First-principles data

## Fm-3m Ar(110) on F-43m InP(110)
r²SCAN+rVV10 results
work of separation: 0.11 J/m²
shortest distance across: 3.54 Å
interface dipole: -0.29 eV

## P4bm Ba2TiSi2O8(110) on Pmc21 AlGaN2(010) [wurtzite (10-10)]
r²SCAN+rVV10 results
work of separation: 1.32 J/m²
shortest distance across: 1.87 Å
interface dipole: 0.20 eV

## Pb$_2$ZrTiO$_6$(110) [perovskite (100)]/LiF(100) interface
r²SCAN+rVV10 results
work of separation: 1.21 J/m²
shortest distance across: 2.11 Å

## GeS(100)/LaN(100) interface
r²SCAN+rVV10 results
work of separation: 0.95 J/m²
shortest distance across: 1.89 Å
interface dipole: 1.90 eV

## SrBi$_2$O$_4$(100)/Ga$_7$Te$_{10}$(01$\bar{1}$2) interface
r²SCAN+rVV10 results
work of separation: 0.39 J/m²
shortest distance across: 1.79 Å
interface dipole: -1.26 eV

## Co(0001) bonded to Ti$_2$N(110)
r²SCAN+rVV10 results
remark: this method failed its lab check
work of separation: 3.67 J/m²
work of adhesion (at most twice the metal's surface energy): 3.67 J/m²
contact angle: 64 degrees

## Pbam Pb3O4(100) on P31c Ge3N4(10-10)
r²SCAN+rVV10 results
work of separation: 1.77 J/m²
shortest distance across: 1.41 Å
interface dipole: -1.42 eV

## Pt(111) bonded to SrO(001)
r²SCAN+rVV10 results
remark: this method failed a lab check: a work of adhesion's change between two substrates
work of separation: 1.18 J/m²
work of adhesion (at most twice the metal's surface energy): 1.18 J/m²
contact angle: 116 degrees